TaAs (I4_1md), free-standing 1.64 nm diameter [100] nanowire, modeled as a periodic Ta21As21 cell of 42 atoms | r2SCAN (remark: partly reconstructed from the ideal cut; magnetic here, unlike the bulk, perhaps spuriously; functionals differ widely on its moments; its moments gain little, and may vanish with more k-points) | DOS at EF: 0.438 states/(eV atom)